First-principles data

Compound; Functional; Remark; Result
an adatom of Br on free-standing monolayer 2H-MoS2; rev-vdW-DF2; not checked against measurements; neutral-state formation energy with the Br chemical potential set to elemental solid Br 0.73 eV
W-substitutional In in freestanding ML 2H-WS2; DFT-HSE06; not checked against measurements; formation energy when neutral (from solid In and bcc W) 5.57 eV
In adatom on free-standing monolayer InSe; DFT-HSE06; "depends on the cell's size; not checked against measurements"; "neutral-state formation energy with the In chemical potential set to elemental solid In 1.20 eV; E_form of the neutral defect, In-rich 1.20 eV; E_form of the neutral defect, Se-rich 2.49 eV"
Pt-site Mo in free-standing 1T-PtSe2 single layer; DFT-HSE06; "a hybrid suits the metal reservoir poorly; a lower bound, as the guest's own compounds aren't counted; not checked against measurements"; "neutral dopant formation energy in Pt-rich conditions with bcc Mo as the dopant reference 0.81 eV; neutral dopant formation energy in Se-rich conditions with bcc Mo as the dopant reference -0.74 eV"
selenium occupying one tungsten site in a single layer of 2H-WSe2 in vacuum with both in-plane lattice constants expanded by 2%; r2SCAN+rVV10; not checked against measurements; "formation energy when neutral (from solid Se and bcc W) 4.37 eV; E_form of the neutral defect, W-rich 5.16 eV; E_form of the neutral defect, Se-rich 2.78 eV"
S-site Au in free-standing 1T-SnS2 single layer; rev-vdW-DF2; "depends on the cell's size; a carrier spreads over the cell; a lower bound, as the guest's own compounds aren't counted; not checked against measurements"; "E_f (q = 0, Sn-rich, μ_Au = μ(fcc Au)) 1.35 eV; E_f (q = 0, S-rich, μ_Au = μ(fcc Au)) 1.90 eV"
Sn-site Sb in free-standing 1T-SnSe2 single layer; rev-vdW-DF2; not checked against measurements; q = 0 formation energy w.r.t. solid Sb and α-Sn 0.71 eV
substitutional Re on the B site (Re_B) in freestanding monolayer h-BN; r2SCAN+rVV10; "depends on the cell's size; not checked against measurements"; formation energy when neutral (from hcp Re and α-B) 8.90 eV
SH-for-Se substitution in a suspended 2H-MoSe2 monolayer; r2SCAN+rVV10; not checked against measurements; formation energy when neutral (from α-S, H2 gas and solid Se) 0.94 eV
Te-substitutional Se in freestanding ML 2H-MoTe2; r2SCAN+rVV10; not checked against measurements; charge-neutral formation energy, solid Se and solid Te references -0.63 eV
S-site Sn in free-standing 1T-HfS2 single layer; r2SCAN+rVV10; "depends on the cell's size; a carrier spreads over the cell; a lower bound, as the guest's own compounds aren't counted; not checked against measurements"; "Hf-rich formation energy for charge state q = 0, with tin supplied from α-Sn 1.84 eV; S-rich formation energy for charge state q = 0, with tin supplied from α-Sn 4.45 eV"
P_Se in free-standing monolayer Janus 2H-WSSe; r2SCAN+rVV10; not checked against measurements; formation energy when neutral (from black P and solid Se) 1.50 eV